Calculated properties

Rb4NaLiB2P4 (Cm) was studied in DFT-PBEsol, where its calculated band gap E_g equals 1.72 eV.
Rb4IrO4 (C2/m) was studied in MACE-MPA-0+D3(BJ) (machine-learned potential), where its lowest q = 0 optical phonon frequency ν_opt (minus sign if imaginary) equals 72.87 cm^-1.
Within DFT-PBEsol, Pd7Sn3 (C2/m) ((001) biaxial strain, ε = +1%) is found to have an average volume per atom of 16.3 Å^3/atom.
CdI3 (C2) ((100) biaxial strain, ε = +2.4%) was studied in mBEEF, where its hole effective mass m_h* harmonically averaged over directions equals 1.814 m_0 and its median photon energy of the optical transitions equals 5.319 eV.